According to PBEsol, Ta4AsP3 in C2 has a mean distance from P to its 6 nearest neighbours of 2.532 Å and a mean distance from As to its 6 nearest neighbours of 2.561 Å.